DFT results

With r2SCAN+rVV10, we obtain for a Cl atom (bonded to Mo, and to Ir of the surface; Cl-Mo 2.57 Å, Cl-surface Ir 2.39 Å; one of 2 alike) of intact adsorbed MoCl5 on bare Ir(111) surface (adsorption density 0.98 nm⁻²) (remark: may be in another magnetic state) a perpendicular height above the outermost heavy atom of the adsorbate-free substrate of 2.4 Å.
With DFT (PBEsol), we obtain for wurtzite-structure AlN containing 8.33 at.% boron and 8.33 at.% gadolinium relative to total cations (relaxed lattice parameters and positions (zero stress), one Al40B4Gd4N48 SQS, no configurational averaging) (remark: not checked against measurements) an a-axis length of 3.147 Å and a unit-cell parameter c of 4.963 Å.
Calculations on the reaction Hf(NMe2)4 → C8H23HfN4* + H* (by C-H scission; Hf(NMe2)4 = tetrakis(dimethylamido)hafnium) at a full inhibitor layer of pyridine (bound by pyridine → C5H4N* + ½ H2; 4.6 per nm²), less one molecule per cell, on pristine Mo(110) (surface cell area 1.54 nm², p = 10 Pa) with transition-state theory on r2SCAN+rVV10 (remark: not checked against measurements; assumes that the H is carried off; with estimated vibrations) yield a log10 of the net rate per site in s⁻¹ at 150 °C, ignoring competing reactions of -7.8, a log10 of the net rate per site in s⁻¹ at 250 °C, ignoring competing reactions of -7.5 and a log10 of the net rate per site in s⁻¹ at 350 °C, ignoring competing reactions of -7.2.
Calculations on a freestanding 0.58-nm-diameter nanowire oriented along the [2-1-10] direction of Pd2Si (P-62m) (12-atom Pd8Si4 repeat unit, axial transport at 300 K) with RPBE on rescaled r2SCAN geometries (remark: not checked against measurements; partly reconstructed from the ideal cut) yield a ballistic conductance at E − EF = -0.2 eV of 1.13 G₀, a ballistic conductance at E − EF = -0.1 eV of 1.57 G₀, a ballistic conductance at E − EF = +0.1 eV of 1.39 G₀ and a ballistic conductance at E − EF = +0.2 eV of 1.11 G₀.
Calculations on wurtzite AlN with Sr on 8.33% of the cation sites and Si on 8.33% of the cation sites (stress-free, one quasi-random Al40Sr4Si4N48 cell) with r2SCAN+rVV10 (remark: this method missed its lab check) yield an ε∞ (E ⊥ c) of 4.46 and an extraordinary component of the high-frequency dielectric tensor, E ∥ c of 4.61.
Calculations on V_O + 2 H near the a-Al2O3/a-InGaZnO4 interface (a-InGaZnO4 side of interface 2, d = 1.6 Å) with r2SCAN meta-GGA (remark: one site in one model; shallow levels aren't counted; the passivant doesn't stay bonded at the defect; a nearby site is lower; a lower state of another sort isn't counted; includes a wider rearrangement of the stack) yield a stable charge state across the a-InGaZnO4 band gap of 4 e.
With transition-state theory on ωB97M(2)//PBE0-D3(BJ), we obtain for the gas-phase reaction TeH(NEtMe) → TeH(NHMe) + C2H4 (remark: not checked against measurements) a log10 k∞ (s⁻¹) at 200 °C of -16.8, a log10 k∞ (s⁻¹) at 300 °C of -11.5 and a log10 k∞ (s⁻¹) at 400 °C of -7.8.
With rev-vdW-DF2//r2SCAN+rVV10, we obtain for the reaction [C4H9S]* + Ru(tmm)(CO)3 → [C4H9S]Ru(tmm)(CO)2* + CO (Ru(tmm)(CO)3 = tricarbonyl(trimethylenemethane)ruthenium) at a full inhibitor layer of butanethiol (bound by BuSH + OH* → C4H9S* + H2O; 3.3 per nm²) on a-HfO2 slab with 6.7 surface OH per nm² (1.19 nm² periodic slab model) (remark: not checked against measurements; one patch of a glass that a learned potential made) a reaction energy to the adsorbed products, relative to the separated reactants of 0.48 eV and an overall energy change of reaction from isolated reactants to isolated products of 0.48 eV.